Within GGA-PBEsol, the band of the O-H stretch of weakly hydrogen-bonded OH bonded to Hf and Si (mixed with the O-H stretch of hydrogen-bonded OH bonded to Si; one mode per cell) at the reacting site after the step O-HfCl3* + Me2NNH2 → O-HfCl2(NHNMe2)* + HCl (earlier: HfCl4 binds at O-H and loses Cl as HCl) on α-cristobalite SiO2(101) surface with 4.9 single silanol groups per nm² (1.6 nm² cell) (remark: not checked against measurements; the product may have lower forms) is found to have an IIR per cell (E ⊥ surface) of 28 km/mol.

Within GGA-PBEsol, the band of the antisymmetric C-H stretch of CH3 bonded to C (2 modes per cell) at the reacting site before the step Et* → CH2=CH2* + H* (earlier: Et is adsorbed alone) on bare ruthenium (0001) substrate (1.0 nm² cell) (remark: not checked against measurements) is found to have an IIR per cell (E ⊥ surface) of 3.3 km/mol.

Within r2SCAN+rVV10, the band of the symmetric Hf-N stretch of N bonded to two C and Hf (mixed with the rock of CH3 bonded to N; symmetric N-C stretch of CH3 bonded to N; one mode per cell) at the reacting site after the step O-H* + Hf(NMe2)4 → O-Hf(NMe2)3* + HNMe2 on β-Si3N4(0001) functionalized with OH at 6.0/nm² and NH at 6.0/nm² (1.5 nm² cell) (remark: not checked against measurements; the product may have lower forms; less sure, as it couples to atoms that were held) is found to have an IIR per cell (E ⊥ surface) of 2.7 km/mol.

The band of the rock of CH3 bonded to Si (mixed with the antisymmetric Si-C stretch of CH3 bonded to Si; the 2nd highest in wavenumber of 3 such; 2 modes per cell) at the reacting site after the step O-H* + SiMe3(NMe2) → O-SiMe3* + HNMe2 on amorphous InGaZnO4 with 6.9 OH/nm² (1.2 nm² cell) was studied in rev-vdW-DF2 (remark: not checked against measurements; one small patch, and a learned potential made the glass; the product may have lower forms), where its IIR per cell (E ⊥ surface) equals 13 km/mol.

Within GGA-PBEsol, the band of the symmetric Mo-N stretch of N bonded to two C and two Mo (mixed with the motion of the slab's own bonds; one mode per cell) at the reacting site before the step NMe2* + H* → HNMe2 (earlier: HNMe2 dissociates at a bond to H) on bare molybdenum (110) substrate (1.1 nm² cell) (remark: not checked against measurements) is found to have an IIR per cell (E ⊥ surface) of 1.7 km/mol.

The band of the symmetric C-H stretch of CH3 bonded to N (the lower in wavenumber of 2 such; 2 modes per cell) at the reacting site after the step SiMe2(NMe2)2 → SiMe2(NMe2)* + NMe2* on adsorbate-free (-111) face of monoclinic-phase HfO2 (1.3 nm² cell) was studied in GGA-PBEsol (remark: not checked against measurements; the product may have lower forms; rough, from few k-points), where its IR intensity per cell summed over both in-plane directions equals 250 km/mol.

The band of the antisymmetric B-H stretch of BH2 bonded to B (one mode per cell) at the reacting site after the step Si-H* + B2H6 → Si-B2H5* + H2 on H-terminated Si(100)-(2×1) (one H per dimer atom) (1.2 nm² cell) was studied in GGA-PBEsol (remark: not checked against measurements; the product may have lower forms), where its IIR per cell (E ⊥ surface) equals 38 km/mol.

The band of the Ir-O stretch of O bonded to Ir and Mo (2 modes per cell) at the reacting site before the step MoO2Cl* → MoO2* + Cl* (earlier: MoO2Cl2 dissociates at its bond to Cl) on bare iridium (111) substrate (1.0 nm² cell) was studied in rev-vdW-DF2 (remark: not checked against measurements), where its IIR per cell (E ⊥ surface) equals 2.3 km/mol.